Pt6AsS11 [P2/m] (temperature: 300) was studied in Boltzmann equation in r²SCAN, where its direction-averaged lattice contribution to the thermal conductivity at room temperature from Boltzmann transport theory at the r2SCAN level equals 42.42 W/mK, its lattice thermal conductivity along the least conductive direction at room temperature (r2SCAN) equals 2.61 W/mK, its ratio of the largest to the smallest principal lattice thermal conductivity at room temperature calculated with r2SCAN equals 33.5, its mode-averaged phonon linewidth normalized by frequency at room temperature with the r2SCAN meta-GGA equals 0.3 % and its coherence fraction κ_C/(κ_P + κ_C) at room temperature from r2SCAN BTE calculations equals 0.47 %.
Within r²SCAN, Hf2TiSiO8 [I-4] is found to have a total (electronic + ionic) dielectric constant of 19.5.
The (110) face of Y2O2(CO3) [Cmcm] was studied in r²SCAN, where its valence band maximum below the vacuum level equals 6.70 eV.
Bi6MoO12 [R-3] (temperature: 900, bands: hse06, carriers: electrons, doping: 19) was studied in AMSET without the carriers' screening of phonons (r²SCAN's bands fitted to HSE06's, with spin-orbit coupling), where its μ_n at 900 K from AMSET equals 1 cm²/(V s), its electron drift mobility along the second-best axis at T = 900 K from AMSET equals 1 cm²/(V s), its relative contribution of polar optical phonons to electron scattering in the pure crystal at 900 K equals 99 %, its intrinsic electron–polar-phonon scattering rate at 900 K equals 749.4 per ps, its AMSET-calculated mobility at 900 K for an electron concentration of 10¹⁹ cm⁻³ equals 1 cm²/(V s) and its electrical conductivity σ calculated with AMSET for 10¹⁹ cm⁻³ electron doping at 900 K equals 2 S/cm.
Within r²SCAN+rVV10, CsRb2TlNd4Te8 [C2/m] is found to have a bulk elastic modulus of 31 GPa.
Ni4VO4(PO4)F2 [Cc] was studied in r²SCAN+U, where its phonon mean free path at 50% cumulative lattice thermal conductivity at room temperature (BTE, r2SCAN+U) equals 45.6 nm and its four-phonon contribution to the total scattering rate of heat-carrying phonons at room temperature (BTE, r2SCAN+U) equals 4.7 %.
Within r²SCAN+U, SrCu10O6 [Aea2] (temperature: 300) is found to have a r²SCAN+U Boltzmann transport lattice thermal conductivity κ_lat along [001] at room temperature of 1.11 W/mK.
Ru2GaGe [Fm-3m] was studied in Meep, on r²SCAN+rVV10, where its dense L/S contrast of the mask equals 99.3 % and its best focus (BF) difference between two pitches on the photomask equals 9.1 nm.